First-principles data

CoVO4 in Cmcm (element: O) was studied in r²SCAN+U, where its E_f(V_O) at the surface equals 0.32 eV.
Within r2SCAN, V7BiSr8Rb8O32 in P1 (element: O) is found to have an E_f(V_O) at the surface of 0.03 eV.
Fe3NiZn2O8 in C2/m (element: O) was studied in r²SCAN+U, where its E_f(V_O) at the surface equals 0.50 eV.
ScVO3 in Pnma was studied in r²SCAN+U, where its E_f(V_O) at the surface equals 4.72 eV.
orthorhombic VCaO3 (element: O) was studied in r²SCAN+U, where its E_f(V_O) at the surface equals 4.67 eV.
WTeO6 in P21/c (element: O) was studied in r²SCAN+U, where its E_f(V_O) at the surface equals -0.19 eV.
VTa2LaO9 in Pna2_1 (element: O) was studied in r2SCAN, where its E_f(V_O) at the surface equals 2.68 eV.
Hf11NiO24 in P-1 (element: O) was studied in r2SCAN, where its E_f(V_O) at the surface equals -0.29 eV.
Within r2SCAN, Ni3Li2O6 in C2/m (element: O) is found to have an E_f(V_O) at the surface of 1.78 eV.
Within r²SCAN+U, VCuO3 in Pnma (element: O) is found to have an E_f(V_O) at the surface of 2.90 eV.
Within r²SCAN+U, La2NiO4 in P42/ncm is found to have an E_f(V_O) at the surface of 5.09 eV.
MgPbO3 in R3c (element: O) was studied in r2SCAN, where its E_f(V_O) at the surface equals 0.12 eV.
B-divanadium pentoxide (element: O) was studied in r²SCAN+U, where its E_f(V_O) at the surface equals 1.66 eV.
NiMgO3 in R-3 (element: O) was studied in r2SCAN, where its E_f(V_O) at the surface equals 1.63 eV.
Within r2SCAN, Ta5PaBa3O18 in P321 (element: O) is found to have an E_f(V_O) at the surface of 5.75 eV.
Within r2SCAN, K2ZnNiO4 in P2/c (element: O) is found to have an E_f(V_O) at the surface of 1.01 eV.
ZnMnO3 in R-3 (element: O, face: (1 1 0)) was studied in r²SCAN+U, where its E_f(V_O) at the surface equals 1.05 eV.
Within r²SCAN+U, Ni3Si4O12 in P-1 (element: O) is found to have an E_f(V_O) at the surface of 1.19 eV.
V6In5NiO24 in P-1 (element: O) was studied in r²SCAN+U, where its E_f(V_O) at the surface equals -0.38 eV.
InBiY2O7 in P-1 (element: O) was studied in r2SCAN, where its E_f(V_O) at the surface equals 0.86 eV.
Ta10TiFeCa8Tl4O39 in P1 (element: O) was studied in r2SCAN, where its E_f(V_O) at the surface equals 3.02 eV.
Within r2SCAN, CoZnNa2O4 in P2/c (element: O, face: (1 2 1)) is found to have an E_f(V_O) at the surface of 1.49 eV.
Within r2SCAN, V7BiSr8K8O32 in P1 is found to have an E_f(V_O) at the surface of -0.02 eV.
Ti23CrO48 in Pmmm was studied in r²SCAN+U, where its E_f(V_O) at the surface equals 0.75 eV.
SrMn4(PO4)6 in R-3 (element: O) was studied in r²SCAN+U, where its E_f(V_O) at the surface equals -0.89 eV.
Within r2SCAN, Ni4CuCa3Sr3O15 in C2 (element: O) is found to have an E_f(V_O) at the surface of 0.21 eV.
V2PbO7 in P-31c (element: O, face: (1 0 0)) was studied in r2SCAN, where its E_f(V_O) at the surface equals 1.28 eV.
W3PbCs2O12 in R32 (element: O) was studied in r2SCAN, where its E_f(V_O) at the surface equals -0.38 eV.
FeAuO3 in Pnma (element: O, face: (1 0 1)) was studied in r²SCAN+U, where its E_f(V_O) at the surface equals 0.37 eV.
Bi3NbO8 in P-1 (element: O) was studied in r2SCAN, where its E_f(V_O) at the surface equals 0.30 eV.
Within r²SCAN+U, Pb3V2O9 in P21/m (element: O) is found to have an E_f(V_O) at the surface of 1.32 eV.
Nb2Bi5O12 in C2/m was studied in r2SCAN, where its E_f(V_O) at the surface equals 3.49 eV.